formula & space group & system & lab value & method & remark & result \\
\hline
Sr5Ge2Si & I4/mcm & Ga substituting for Si, 1 in 4 & - & hybrid DFT (HSE06) & - & density of electronic states g(E) within roughly 0.4 eV on either side of the Fermi level 0.482 states/eV per atom \\
tetragonal CoTa4P & P4/mcc, tetragonal & neutral H interstitial defect, 24-atom cell & - & BEEF-vdW & - & density of electronic states g(E) within roughly 0.4 eV on either side of the Fermi level 0.700 states/eV per atom \\
Mg2Zr4CN & P-3m1 & neutral Mg interstitial, 32-atom cell & - & hybrid DFT (HSE06) & - & density of electronic states g(E) within roughly 0.4 eV on either side of the Fermi level 0.413 states/eV per atom \\
CaRhN & P42/mmc & - & - & vdW-DF3-opt1 & - & density of electronic states g(E) within roughly 0.4 eV on either side of the Fermi level 0.430 states/eV per atom \\
MgTa3Fe8 & Cm & - & - & DFT (r2SCAN) & - & density of electronic states g(E) within roughly 0.4 eV on either side of the Fermi level 0.655 states/eV per atom; near-E_F spin polarization 9.25 %; largest on-site spin moment 2.452 Bohr magnetons \\
monoclinic Mo3TiS7Se & Pm, monoclinic & neutral S vacancy defect (site 7 of 7), 24-atom cell & - & HSEsol & - & density of electronic states g(E) within roughly 0.4 eV on either side of the Fermi level 0.229 states/eV per atom \\
monoclinic Cu4Pd8La & C2/m, monoclinic & neutral Pd vacancy defect (14-fold site), 26-atom cell & - & DFT (r2SCAN) & - & density of electronic states g(E) within roughly 0.4 eV on either side of the Fermi level 0.636 states/eV per atom \\
trigonal Zr3YC2S2 & P3m1, trigonal & N replacing C (next to 6 Zr), 1 in 8 & - & HSEsol & - & density of electronic states g(E) within roughly 0.4 eV on either side of the Fermi level 0.244 states/eV per atom \\
HfPt4Se10 & P-3m1 & neutral Se interstitial, 45-atom cell & - & HSE06+D3(BJ) & - & density of electronic states g(E) within roughly 0.4 eV on either side of the Fermi level 0.114 states/eV per atom \\
Nb3AlC2N2 & P3m1 & neutral N-on-C antisite (site 1 of 2), 32-atom cell & - & DFT (PBEsol) & - & density of electronic states g(E) within roughly 0.4 eV on either side of the Fermi level 0.460 states/eV per atom \\
tetragonal InPd2Hf & P4/mmm, tetragonal & neutral Hf on the Pd site, 32-atom cell & - & DFT (r2SCAN) & - & density of electronic states g(E) within roughly 0.4 eV on either side of the Fermi level 0.498 states/eV per atom \\
tetragonal GaIn2Te2Se & I4mm, tetragonal & neutral Se on the Ga site, 30-atom cell & - & hybrid DFT (HSE06) & - & density of electronic states g(E) within roughly 0.4 eV on either side of the Fermi level 0.354 states/eV per atom \\
tetragonal Pt3Fe & P4/mmm, tetragonal & - & Pt3Fe (Pm-3m): ordered moment = 3.3 μB (for Fe) & OFR2 & - & density of electronic states g(E) within roughly 0.4 eV on either side of the Fermi level 0.873 states/eV per atom; largest on-site spin moment 3.367 Bohr magnetons \\
hexagonal Ti5P3 & P6_3/mcm, hexagonal & neutral Ti vacancy defect (8-fold site), 32-atom cell & - & DFT (r2SCAN) & - & density of electronic states g(E) within roughly 0.4 eV on either side of the Fermi level 0.796 states/eV per atom \\
monoclinic Co8NbTi3 & Cm, monoclinic & - & - & DFT (PBEsol) & doubtful: it relaxed to a cell whose proportions differ from the given one's by over 8% & density of electronic states g(E) within roughly 0.4 eV on either side of the Fermi level 1.414 states/eV per atom \\
trigonal Zr3SSe3Te2 & P3m1, trigonal & P replacing Te (site 1 of 2), 1 in 8 & - & DFT-LDA & - & density of electronic states g(E) within roughly 0.4 eV on either side of the Fermi level 0.246 states/eV per atom \\
orthorhombic Ni2Ru2W & Fmm2, orthorhombic & - & - & DFT (r2SCAN) & - & density of electronic states g(E) within roughly 0.4 eV on either side of the Fermi level 1.182 states/eV per atom; polycrystalline shear modulus in the Voigt-Reuss-Hill approximation 108.2 GPa; VRH Young's modulus 287.5 GPa; ν_VRH 0.329; longitudinal sound velocity v_l (polycrystalline) 5.703 km/s; polycrystalline shear wave velocity 2.882 km/s \\
tetragonal ZnScMg2 & I4/mmm, tetragonal & - & - & DFT (PBEsol) & - & density of electronic states g(E) within roughly 0.4 eV on either side of the Fermi level 0.518 states/eV per atom \\
trigonal Ti5ZrC6 & P-3m1, trigonal & - & - & DFT (PBEsol) & - & density of electronic states g(E) within roughly 0.4 eV on either side of the Fermi level 0.164 states/eV per atom \\
tetragonal SnLa2Ge2 & P4/mbm, tetragonal & neutral La on the Sn site, 30-atom cell & - & r²SCAN+D3(BJ)-ATM & - & density of electronic states g(E) within roughly 0.4 eV on either side of the Fermi level 0.497 states/eV per atom \\
η-Fe5Si3 & - & - & ordered moment = 1.05 μB (D8_8 (Mn5Si3 type), for Fe, 0 K, 4d site) & vdW-DF2 & - & density of electronic states g(E) within roughly 0.4 eV on either side of the Fermi level 0.862 states/eV per atom; near-E_F spin polarization -48.24 %; largest on-site spin moment 1.842 Bohr magnetons \\
orthorhombic SnBa5Ge2 & Fmmm, orthorhombic & Rb replacing Ba (14-fold site), 1 in 20 & - & optB88-vdW & - & density of electronic states g(E) within roughly 0.4 eV on either side of the Fermi level 0.697 states/eV per atom \\
Zr4FeCo & I422 & neutral Co-on-Fe antisite, 24-atom cell & - & DFT (PBEsol) & - & density of electronic states g(E) within roughly 0.4 eV on either side of the Fermi level 1.090 states/eV per atom \\
orthorhombic MoTi2Ge6 & C222, orthorhombic & - & - & hybrid DFT (HSE06) & - & density of electronic states g(E) within roughly 0.4 eV on either side of the Fermi level 0.272 states/eV per atom \\